First-principles data

Re adatom on free-standing monolayer 2H-MoS2 was studied in dielectric-dependent range-separated hybrid r2SCAN, where its most stable charge with Fermi level in mid gap equals 0.00 e, its highest stable charge equals 1 e and its lowest stable charge equals -1 e.
Within r2SCAN+rVV10, the band of the bend of GeH bonded to three Si (2 modes per cell) at the reacting site after the step H2O(g) → OH* + H* (at the two atoms of one dimer (bare Si and bare Ge)) on H/Si(001)-(2×1) (fully covered apart from the reacting sites) (2.4 nm² cell) (remark: not checked against measurements; the product may have lower forms) is found to have an infrared intensity (per cell, field normal to the surface) of 0.7 km/mol.
Within r2SCAN on HSE06 geometries, F on N's site next to Li on Ga's site in wurtzite GaN (P63mc) (charge +1, spin 1/2, about Cs symmetry, nucleus: Ga with 4 N at 1.93 to 1.94 Å, 1.94 Å from the atom with the most spin) is found to have a quadrupole coupling eQVzz/h of ⁶⁹Ga of 6.84 MHz and a net spin on the atom (in its Voronoi cell) of -0.005 electrons.
Within LAK on r2SCAN geometries, an H atom (neighbours In at 1.86 Å (which has 6 O), In at 2.11 Å (3 O); nearest O at 2.47 and 2.62 Å) at an O vacancy with one H 2.6 Å away (charge -1; as H on metal; the missing O was bonded to 2 In and 1 Ga; the metals nearest to the vacant site are In at 1.4 Å, In at 1.9 Å, Ga at 2.2 Å, In at 3.4 Å and In at 3.4 Å) in amorphous ternary oxide containing indium and gallium in a mole ratio of 2 to 1 (remark: such values missed their lab check, which had only other elements; a learned potential made the glass; metals trap two of the electrons, and in HSE06 such forms are almost never as stable as charge +1) is found to have a quadrupole coupling C_Q of ²H of 0.042 MHz and a field-gradient asymmetry η of 0.19.
Within DFT-r2SCAN, a nitrogen substitutional on oxygen in anatase TiO2 (I4_1/amd) (net spin 2 μB at charge +3 and 1 μB at charge +2, in a metastable form at charge +3) (remark: one charge is never the lowest (negative U); a lower electronic state was found; one vibration describes it poorly; the host also self-traps holes; from an extrapolated curve; such barriers missed their lab check, and real ones can be far lower) is found to have a classical capture barrier from the configuration-coordinate curves (hole capture at charge +2) of 0.12 eV and a Marcus capture barrier (hole capture at charge +2) of 0.11 eV.
Within r2SCAN on HSE06 geometries, a complex of an yttrium substitutional on hafnium and an oxygen vacancy defect in HfSiO4 (I4_1/amd) (charge 0, spin 1/2, about Cs symmetry, nucleus: O with 1 Si at 1.62 Å and 2 Hf at 2.22 to 2.24 Å, 1.62 Å from the atom with the most spin) (remark: this charge is never the stable one) is found to have a quadrupole coupling eQVzz/h of ¹⁷O of 3.46 MHz and a net spin on the atom (in its Voronoi cell) of 0.088 electrons.
the reaction Cu(iPr-amd)* + H* → Cu* + HiPr-amd* on Al/Cu-terminated θ-CuAl2(101) (HiPr-amd: N,N'-diisopropylacetamidine, iPr-amd: N,N'-diisopropylacetamidinate) was studied in harmonic transition-state theory on RPBE//rev-vdW-DF2, where its log10 of the forward rate constant in s⁻¹ (200 °C, per site at unit coverages) equals 0.6, its log10 of the forward rate constant in s⁻¹ (300 °C, per site at unit coverages) equals 2.9, its log10 of the forward rate constant in s⁻¹ (400 °C, per site at unit coverages) equals 4.5 and its log10 of the backward rate constant in s⁻¹ (300 °C, per site at unit coverages) equals 2.1.
An O atom (bonded to 1 In and 2 Ga at 1.85 to 2.02 Å) in amorphous ternary oxide containing indium and gallium in a mole ratio of 1 to 5 (defect-free, quenched sample 8) was studied in DFT-r2SCAN (remark: such values missed their lab check; a learned potential made the glass), where its quadrupole coupling C_Q of ¹⁷O equals 5.40 MHz and its field-gradient asymmetry η equals 0.30.
Pca2₁ Hf0.75Zr0.25O2 with 3.12% Si on the cation sites (stress-free, one quasi-random Hf23Zr8SiO64 cell, single domain, axis 1 the long one and 3 along the polarization as counted from fluorite) was studied in DFT-r2SCAN (remark: not checked against measurements), where its piezoelectric constant e33 equals -1.54 C/m², its piezoelectric constant e31 equals -2.28 C/m², its piezoelectric constant e32 equals -1.53 C/m², its piezoelectric constant e15 equals -0.52 C/m² and its piezoelectric constant e24 equals 0.87 C/m².
the MoClF3 + HF → MoF4 + HCl protolysis transition state in the gas phase (triplet path) was studied in ωB97X-D3(BJ), where its magnitude of the imaginary frequency equals 172 cm-1, its total Hirshfeld charge on the first reactant's atoms equals -0.03 e and its net spin population on the first reactant's atoms equals 1.97.
Within HISS, N on C's site next to O on C's site in 4H-SiC (P63mc) (on the hexagonal site of C and the hexagonal site of C, net spin 0 μB at charge +3 and 1 μB at charge +2) (remark: the pair isn't bound at some charges; one vibration describes it poorly; such barriers missed their lab check, and real ones can be far lower) is found to have a classical capture barrier from the configuration-coordinate curves (hole capture at charge +2) of 0.32 eV.
Within r2SCAN ΔSCF on r2SCAN+rVV10 geometries, a C atom (in C2H6N; bonded to 3 H and N; one of 2 alike) of reacted Ta(NMe2)5 (split into C8H24N4Ta (on Ni and Si) and C2H6N (on Ni and Si)) on bare NiSi(010), in the setting Pnma, whose b is the shortest axis (coverage 0.44 per nm²) (remark: its lab check passed, but had no case like this; the thin slab distorts; the surface is metastable, as it has a lower form; other products may be lower) is found to have a core-level C 1s binding energy (from the Fermi level, calibrated to one measured line) of 285.73 eV.
Within HSE06 on r2SCAN geometries, an O atom (bonded to 3 Ga at 1.87 to 1.89 Å) in amorphous ternary oxide containing gallium and zinc in a mole ratio of 1 to 2 (defect-free, quenched sample 3) (remark: such values missed their lab check; a learned potential made the glass) is found to have a quadrupole coupling C_Q of ¹⁷O of 6.40 MHz.
Within ωB97M-V/SMD//B3LYP-D4, the aqueous cleavage of the Si-N bond of Si(NH2)2(OH)-NHSiH3 (a cluster model of silicon nitride) by H3PO4 (1 further explicit water, etchant at 1 mol/L, associative path) (remark: this method missed its lab check; no saddle was found, so a constrained structure stands in for it) is found to have a Gibbs energy of the fourth transition state relative to the separated reactants (Si-N breaks, 25 °C) of -38.1 kJ/mol.
Within HSE06 ΔSCF on r2SCAN+rVV10 geometries, a C atom (in CH3Cl2Si; bonded to 3 H and Si) of reacted SiMeCl3 (split into CH3Cl2Si (on Hf and O) and Cl (on Hf)) on hydroxylated m-HfO2(-111) slab with 2.3 singly coordinated and 2.3 bridge-bonded OH groups per nm² of surface (coverage 0.76 per nm²) (remark: not checked against measurements; other products may be lower) is found to have a core-level C 1s binding-energy shift (relative to C bonded to 3 H and Si in gaseous SiMeCl3) of -1.36 eV.
an excess chlorine atom in a-W2C (in one cell, at the most stable site, with nearby atoms W 2.36, W 2.37, W 2.45, W 2.50 Å away) was studied in DFT-r2SCAN (remark: a most stable site has a host atom moved to another place, and a lower one may have been missed; a learned potential made the glass), where its Bader charge of Cl equals -0.73 e, its rough partial volume of Cl equals 23.8 Å³ and its largest displacement of a host atom (one of C) equals 1.56 Å.
gaseous ScCl3(py) (name: trichloro(pyridine)scandium) was studied in G0W0@ωB97X-D3(BJ)//ωB97X-D3(BJ) (remark: not checked against measurements), where its binding energy of occupied level 1 (counted from the highest, with levels of like energy grouped) equals 10.9 eV, its binding energy of occupied level 2 (counted from the highest, with levels of like energy grouped) equals 11.1 eV, its binding energy of occupied level 3 (counted from the highest, with levels of like energy grouped) equals 11.3 eV, its binding energy of occupied level 4 (counted from the highest, with levels of like energy grouped) equals 11.5 eV, its binding energy of occupied level 5 (counted from the highest, with levels of like energy grouped) equals 11.9 eV and its binding energy of occupied level 6 (counted from the highest, with levels of like energy grouped) equals 12.0 eV.
Within DFT-r2SCAN, a complex of a lithium substitutional on zinc and a nitrogen substitutional on oxygen in ZnGaInO4 (P2/m) (with its cations ordered, on the O site with 2 Ga + 2 Zn neighbours at a mean 1.99 Å, net spin 1 μB at charge +3 and 2 μB at charge +2, in a metastable form at charge +2) (remark: one charge is never the lowest (negative U); from an extrapolated curve; such values missed their lab check) is found to have a relaxation energy (charge +2, from the geometry of charge +3) of 0.97 eV and a Huang Rhys factor (charge +2, from the geometry of charge +3) of 35.
A mercury substitutional on titanium in tetragonal TiSrO3 (charge -1, spin 1/2, about C1 symmetry, nucleus: O with 1 Ti at 1.87 Å, 1 Hg at 2.12 Å and 3 Sr at 2.54 to 3.04 Å, 2.12 Å from the atom with the most spin, mean of 2 alike) was studied in PBEsol on HSE06 geometries (remark: this charge is never the stable one; some of the distortion may be the host's own), where its isotropic ¹⁷O hyperfine coupling a equals -42.2 MHz, its axial ¹⁷O hyperfine coupling b (A∥ = a + 2b) equals -21.1 MHz, its quadrupole coupling eQVzz/h of ¹⁷O equals -4.91 MHz and its net spin on the atom (in its Voronoi cell) equals 0.132 electrons.
antipolar orthorhombic (Pbca) Hf0.5Zr0.5O2 with Sr on 6.25% of the cation sites and compensating vacancies on 3.12% of the O sites (clamped to the polar phase's (001) plane at 0% biaxial strain, in its own lowest orientation, one quasi-random Hf15Zr15Sr2O62 cell) was studied in r2SCAN+rVV10, where its volume per cation site equals 33.95 Å³ and its mean in-plane stress (positive if tensile) equals 1.5 GPa.
the ligand redistribution ZnCl2(g) + SiH2I2(g) → ZnClI(g) + SiH2ClI(g) was studied in PW6B95-D3(BJ)//ωB97X-D3(BJ) (remark: not checked against measurements), where its reaction enthalpy at 298 K equals -37.1 kJ/mol.
Within TASK on r2SCAN geometries, Te-doped InSb (F-43m, 9.0×10²⁰ cm⁻³, 6.25% of Sb sites substituted) (periodic array of neutral dopants, at the undoped r2SCAN+rVV10 lattice, no spin-orbit coupling) (remark: not checked against measurements) is found to have a number of free electrons per dopant of 1.
Within HSE06 on r2SCAN geometries, a Zn atom (bonded to 4 O; 3.16 Å from the defect) at an O vacancy holding one H (charge +1; as H on metal; the missing O was bonded to 3 In; nearest metals In at 2.1 Å, In at 2.2 Å, In at 2.5 Å, Zn at 3.1 Å and Zn at 3.1 Å) in amorphous In-Zn oxide (In:Zn = 2:1) (remark: such values missed their lab check; a learned potential made the glass) is found to have a quadrupole coupling C_Q of ⁶⁷Zn of -17.0 MHz.
the intermediate in the aqueous cleavage of the Ti-N bond of Ti(OOH)(OH)2-NHTi(OH)3 (a cluster model of titanium nitride in peroxide) by H3PO4 (3 further explicit waters, etchant at 1 mol/L, a path on which the metal first binds the new group; at this point: with the bond whole and a new group other than water on the metal) was studied in B3LYP-D4/C-PCM, where its Ti-N distance (bond to the leaving group) equals 2.067 Å.
The reaction N-AlMeCl* + NH2 → N-AlCl(NH2)* + Me (ligand's substitution by a radical; following N-H* + AlMe2Cl → N-AlMeCl* + CH4; the grafted Al is bonded to one N and one NH2 of the surface) on AlN(10-10) with NH2 and H coadsorbed on all surface Al and N sites, respectively (one per site) (0.93 nm² cell) was studied in HSE06-D3(BJ)//r2SCAN+rVV10, where its computed gap of the thin slab with its surface states (before the step) equals 4.94 eV, its highest occupied level of the slab (before the step, relative to vacuum) equals -6.44 eV, its lowest unoccupied level of the slab (before the step, relative to vacuum) equals -1.50 eV, its computed gap of the thin slab with its surface states (after the step, with any gaseous product gone) equals 4.84 eV, its highest occupied level of the slab (after the step, with any gaseous product gone, relative to vacuum) equals -6.36 eV and its lowest unoccupied level of the slab (after the step, with any gaseous product gone, relative to vacuum) equals -1.53 eV.
Within rev-vdW-DF2, the reaction Ni(CH2CHCH2)(Cp)* → Ni(CH2CCH2)(Cp)* + H* on Si-terminated NiSi2(111) precovered with 5.2 CH3 per nm² (1.15 nm² cell) (remark: this method missed its lab check on clean surfaces' barriers; DFT didn't follow the whole path; the clean surface's value is doubtful) is found to have an energy of the transition state less that on the clean surface, both relative to the gas of 1.79 eV.
Within binary-encounter-Bethe (BEB) theory on Hartree-Fock orbitals with an ωB97M-V threshold, gaseous SiMe3(hfac) (name: (hexafluoroacetylacetonato)trimethylsilane) (remark: this method missed its lab check) is found to have a peak total electron-impact ionization cross section of 25.5 Å².
Within DFT-PBEsol, the densely packed steps that alternate between A and B on the (0001) facet of Co (P6_3/mmc) (unreconstructed, one layer high, from the vicinal (01-18) surface with terraces 8.5 Å wide, with two sorts of step in turn, for the Co atom with 10 neighbours within 2.92 Å) is found to have an outward displacement from the bulk site (normal to the vicinal surface) of 0.06 Å, a mean change in its bond lengths from the bulk of 0.0 %, a centre of its occupied d states (relative to the Fermi level) of -2.10 eV and an atomic magnetic moment of 1.68 μB.
Within CCSD(T)//ωB97X-D3(BJ), the gas-phase protolysis RhClF2 + HF → RhF3 + HCl (remark: the same calculation in ωB97M-V missed its lab check on transition metals' reaction enthalpies) is found to have a reaction enthalpy at 298 K of 90.8 kJ/mol.
Within r2SCAN+rVV10, a free-standing (001) film of 5 cation layers cut from polar orthorhombic (Pca21) ZrO2 (polar axis c, bare, faces named by its polarization as cut) (remark: not checked against measurements; the film left that phase as it relaxed, and what it became depends on the search) is found to have an effective coordination number in cation layer 4 (counted from the polarization's positive face) of 5.7.
Within DFT-HSE06, a Ga vacancy with added 3 H near the interface of Al2O3 on GaN(0001) (3.4 Å into the GaN from interface 1, the Ga face, (0001), of GaN against Al2O3) (remark: one site in one model) is found to have a net spin moment (charge state +1) of 1 μB and a largest Hirshfeld spin of one atom, on N (charge state +1) of 0.74 μB.
Within HSE06 at r2SCAN's lattice, Zr on Ga's site next to interstitial H in beta-Ga2O3 (C2/m) (charge 0, at a 6-fold site of Ga, Cs symmetry, local vibrational mode: the highest of 3) is found to have a harmonic wavenumber (80-site cell, one k-point) of 1511 cm-1.